DFT results

zirconium tungsten molybdenum carbide Zr<sub>2</sub>WMoC<sub>4</sub> [P2/m], neutral C vacancy (V<sub>C</sub>) (next to 1 Mo, 2 W and 3 Zr), 32-atom cell, chemical potentials of the pure elements by DFT-HSE06 (remark: doubtful: it includes the strain energy of another functional's geometry) => ΔE<sub>f</sub> 0.03 eV
NbSiSe [P4/nmm], neutral Nb vacancy (V<sub>Nb</sub>), 48-atom cell, chemical potentials of the pure elements by SevenNet-l3i5 (machine-learned potential) (remark: doubtful: it includes the strain energy of another functional's geometry) => ΔE<sub>f</sub> 2.32 eV
Pt5Se9Te [P1] by r2SCAN+rVV10 => electronic density of states near the Fermi level (within about 0.4 eV) 0.253 states/eV per atom
Ga<sub>5</sub>N<sub>2</sub>P<sub>3</sub> [Imm2], (100) facet, t<sub>film</sub> = 7.1 Å by DFT-r2SCAN => surface energy σ 0.78 J m-2
copper gallium oxide CuGa<sub>5</sub>O<sub>8</sub> [F-43m] by DFT-PBEsol => electronic density of states near the Fermi level (within about 0.4 eV) 0.446 states/eV per atom, spin polarization near the Fermi level -14.20 %, maximum atom-resolved spin moment 0.113 Bohr magnetons
sodium hexafluorogallate [R-3], neutral F interstitial (F<sub>i</sub>), 30-atom cell, chemical potentials of the pure elements by DFT (LDA) (remark: doubtful: it includes the strain energy of another functional's geometry) => ΔE<sub>f</sub> 0.54 eV
Pd3NiCu2 [P4/mmm], (110) surface, 8.3 Å film by DFT-PBEsol => electronic density of states near the Fermi level (within about 0.2 eV) 0.932 states/eV per atom, spin polarization near the Fermi level -60.82 %, maximum atom-resolved spin moment 0.938 Bohr magnetons
Ca<sub>3</sub>Cu<sub>8</sub>Ga<sub>3</sub> intermetallic [P-1], Ca-site Hf (Hf<sub>Ca</sub>) (15-fold site), substituted fraction x = 1/6 by r2SCAN+SOC => electronic density of states near the Fermi level (within about 0.4 eV) 0.409 states/eV per atom
HfMn2P2 [I4/mmm] by TM (remark: doubtful: it includes the strain energy of another functional's geometry) => E<sub>f</sub> -0.87 eV/atom
hafnium titanium silicide HfTiSi [Pnma], neutral Si vacancy (V<sub>Si</sub>), 24-atom cell, chemical potentials of the pure elements by DFT-r2SCAN => ΔE<sub>f</sub> 3.81 eV
Au<sub>6</sub>In<sub>5</sub>Bi intermetallic [R32] by DFT-HSE06 => electronic density of states near the Fermi level (within about 0.4 eV) 0.315 states/eV per atom
RbSr<sub>2</sub>O<sub>6</sub>I [R-3], I-site Se (Se<sub>I</sub>), substituted fraction x = 1/4 by r2SCAN+D3(BJ)-ATM (remark: doubtful: it includes the strain energy of another functional's geometry) => ΔE<sub>sub</sub> 1.24 eV
Ca<sub>3</sub>Ga<sub>4</sub>Al<sub>2</sub> intermetallic [C2/m], (010) facet, t<sub>film</sub> = 6.6 Å by DFT-HSE06 => calculated bandgap 0.00 eV
sodium strontium orthoborate [C2/m] by B1WC => calculated bandgap 5.35 eV
AuAsTe4 [C2/m], (010) surface, 6.3 Å film by r2SCAN+SOC (remark: doubtful: it includes the strain energy of another functional's geometry) => surface energy σ 0.22 J m-2
In<sub>2</sub>Al<sub>3</sub>P<sub>2</sub>As<sub>3</sub> [C2] by DFT-r2SCAN => E<sub>f</sub> -0.56 eV/atom
BaLa<sub>8</sub>Ir<sub>4</sub> intermetallic [P-1], neutral N in an interstitial position (N<sub>i</sub>), supercell size: 26 atoms by DFT-r2SCAN => largest host-atom relaxation distance 0.353 angstrom
yttrium gallium oxide YGaO<sub>3</sub> [R-3c] by rSCAN => volume per atom 11.1 Å³/atom
Ba2SrCaSe2S2 [P2/m] by PET-MAD-S 1.6 (machine-learned potential) => volume per atom 30.7 Å³/atom
Pt<sub>3</sub>In intermetallic [C2/m] by DFT-HSE06 => electronic density of states near the Fermi level (within about 0.4 eV) 0.418 states/eV per atom
cadmium selenide [Pmmn], Se-site S (S<sub>Se</sub>) (site 1 of 2), substituted fraction x = 1/12 by DFT-HSE06 => calculated widest band gap in the vicinity of the Fermi level 1.604 eV, calculated energy gap between occupied and unoccupied states 1.604 eV; vs experiment: undoped CdSe (P63mc): band gap 1.74 eV (300 K)
cadmium zinc selenide Cd<sub>2</sub>Zn<sub>3</sub>Se<sub>5</sub> [R3m], neutral Se vacancy (V<sub>Se</sub>) (site 2 of 5), supercell size: 40 atoms by DFT-HSE06 => calculated widest band gap in the vicinity of the Fermi level 1.916 eV, calculated energy gap between occupied and unoccupied states 1.916 eV
Nb<sub>5</sub>C<sub>4</sub>N [R-3m], neutral C vacancy (V<sub>C</sub>) (site 2 of 2), supercell size: 40 atoms by DFT-PBEsol => electronic density of states near the Fermi level (within about 0.4 eV) 0.386 states/eV per atom
Pb<sub>5</sub>S<sub>3</sub>Te<sub>2</sub> [R-3m], (010) facet, t<sub>film</sub> = 4.3 Å by DFT-PBEsol => E<sub>vac</sub> − E<sub>VBM</sub> 4.67 eV